DFT results

At the r²SCAN+rVV10 level, Pm-3m BaSnO3(100) on Fmmm Rb2P3(111) shows an ideal work of separation of 0.819 J/m², a minimum interfacial distance of 2.72 Å and an interfacial dipole of 1.88 eV. According to r²SCAN+rVV10, cubic calcium fluoride (110) on tetragonal CdZnTe2(100) [zincblende (110)] has an ideal work of separation of 0.269 J/m², a minimum interfacial distance of 2.26 Å and an interfacial dipole of -1.28 eV. At the r²SCAN+rVV10 level, hexagonal Nb3Te4(10-10) on cubic indium antimonide (110) (remark: this method failed a lab check: work of separation) shows an ideal work of separation of 0.774 J/m². At the r²SCAN+rVV10 level, Im-3m Ta(110) on Pnnm CuSe2(010), fit 2 shows an ideal work of separation of 3.74 J/m², a minimum interfacial distance of 2.54 Å and a work function of Ta minus that of CuSe2 of -0.224 eV. According to r²SCAN+rVV10, face-centered cubic platinum(100) on hexagonal tantalum diboride (10-12) has an ideal work of separation of 5.28 J/m², a minimum interfacial distance of 2.11 Å and a work function of Pt minus that of TaB2 of 1.67 eV. At the r²SCAN+rVV10 level, Fe2P-type palladium silicide (0001) on hexagonal tungsten disulfide (0001) (remark: this method failed a lab check: work of separation) shows an ideal work of separation of 1.02 J/m². At the r²SCAN+rVV10 level, cubic gallium phosphide (110) on monoclinic lanthanum disilicate (011) shows an ideal work of separation of 0.836 J/m², a minimum interfacial distance of 1.96 Å and an interfacial dipole of 2.87 eV. At the r²SCAN+rVV10 level, rhombohedral RbPrSe2(0001) on hexagonal molybdenum diselenide (0001) shows an ideal work of separation of 0.230 J/m², a minimum interfacial distance of 3.45 Å and an interfacial dipole of -2.05 eV. At the r²SCAN+rVV10 level, β-MoTe2(001) on cubic strontium titanate (110) (remark: this method failed a lab check: work of separation) shows an ideal work of separation of 0.315 J/m². According to r²SCAN+rVV10, tetragonal tin(101) on orthorhombic Zr3AlN(001) has an ideal work of separation of 2.34 J/m², a minimum interfacial distance of 2.99 Å and a work function of Sn minus that of Zr3AlN of 0.653 eV. According to r²SCAN+rVV10, P6/mmm YSi2(10-10) on Fm-3m Ba2MgWO6(100) (remark: this method failed a lab check: work of separation) has an ideal work of separation of 1.42 J/m². According to r²SCAN+rVV10, monoclinic Ta2Se3(10-1) on fcc copper(100), lattice match 2 has an ideal work of separation of 1.23 J/m², a minimum interfacial distance of 2.36 Å and a work function of Ta2Se3 minus that of Cu of -0.0507 eV. At the r²SCAN+rVV10 level, β-BeO2H2(001) on tetragonal tin dioxide (100), lattice match 2 shows an ideal work of separation of 1.48 J/m², a minimum interfacial distance of 1.56 Å and an interfacial dipole of -1.41 eV. At the r²SCAN+rVV10 level, CsCl-type ErMg(100) on hexagonal Hf3Al3C5(0001) shows an ideal work of separation of 2.49 J/m², a minimum interfacial distance of 2.81 Å and a work function of ErMg minus that of Hf3Al3C5 of -0.186 eV. At the r²SCAN+rVV10 level, tetragonal zinc silicon arsenide (110) on cubic lead selenide (110) shows an ideal work of separation of 0.575 J/m², a minimum interfacial distance of 2.32 Å and an interfacial dipole of 0.844 eV. According to r²SCAN+rVV10, hexagonal ZrNi3(10-10) on cubic germanium telluride (100) (remark: this method failed a lab check: work of separation) has an ideal work of separation of 2.42 J/m². According to r²SCAN+rVV10, P42/mnm MoO2(100) on Pnma BaCO3(001) (remark: this method failed a lab check: work of separation) has an ideal work of separation of 0.317 J/m². According to r²SCAN+rVV10, face-centered cubic silver(111) on hexagonal Hf3Al3C5(0001) has an ideal work of separation of 2.59 J/m², a minimum interfacial distance of 2.53 Å and a work function of Ag minus that of Hf3Al3C5 of 1.26 eV. At the r²SCAN+rVV10 level, fluorite-type PtIn2(110) on cubic zinc sulfide (110) (remark: this method failed a lab check: work of separation) shows an ideal work of separation of 0.716 J/m². According to r²SCAN+rVV10, P-3m1 MgCl2(0001) on P63mc InN(0001)A has an ideal work of separation of 0.0700 J/m² and a minimum interfacial distance of 2.08 Å. At the r²SCAN+rVV10 level, ruthenium(0001) on lanthanum aluminate (10−10) (remark: this method failed a lab check: a work of adhesion's change between two substrates) shows an ideal work of separation of 1.15 J/m², a work of adhesion (limited to the metal's work of cohesion) of 1.15 J/m² and a contact angle θ of 130 degrees. According to r²SCAN+rVV10, rhombohedral barium hexafluoronickelate(IV) (10-10) on monoclinic tantalum oxynitride (100) has an ideal work of separation of 0.791 J/m², a minimum interfacial distance of 2.13 Å and an interfacial dipole of -0.0930 eV. At the r²SCAN+rVV10 level, α-Al(110) on cubic niobium-tin(110), lattice match 4 shows an ideal work of separation of 4.43 J/m², a minimum interfacial distance of 2.66 Å and a work function of Al minus that of Nb3Sn of 0.333 eV. At the r²SCAN+rVV10 level, iridium(001) on tin dioxide (110) (remark: this method failed a lab check: a work of adhesion's change between two substrates) shows an ideal work of separation of 2.03 J/m², a work of adhesion (limited to the metal's work of cohesion) of 2.03 J/m² and a contact angle θ of 115 degrees.